Simulation summary

At the DFT-PBEsol level, iron digermanide (FeGe2) [Fmmm, #69] ((110) in-plane biaxial strain of -1%) shows a net magnetic moment of 0.0 μB/atom.
At the RPBE level, a 2D form of Ni2PClBr2 shows a density of states within about 0.2 eV of the Fermi level of 0.409 states/eV per atom, a spin polarisation near the Fermi level of 7.29 % and a largest spin moment on one atom of 0.858 μB.
At the PET-OMAD-S (machine-learned potential) level, TeSe3 [P4/mmm, #123] (uniaxially strained by +0.8% along [001]) (remark: without LO-TO splitting) shows a highest zone-center phonon frequency of 146 cm-1.
At the DFT (LDA) level, GeTa2C2Sn [P3m1, #156] shows a formation energy of 0.4 eV/atom.
At the DFT-PBEsol level, Ge3Sn [Cm, #8] shows a volume of 26 Å³/atom.
According to DFT-PBE, Lu [P63/mmc] (at 4 GPa) has a density of states within about 0.2 eV of the Fermi level of 1.561 states/eV per atom.
At the DFT-PBEsol level, ScInGa2O6 [R3] (+1.5% biaxial strain in the (0001) plane, other dimensions held) shows an energy relative to the unstrained cell of 6.708 meV/atom and a mean in-plane stress, positive in tension of 6.852 GPa.
At the RPBE level, Hf4NbN5 [I4/mmm, #139] (remark: doubtful: it includes the strain energy of another functional's geometry) shows a formation energy of -1.4 eV/atom.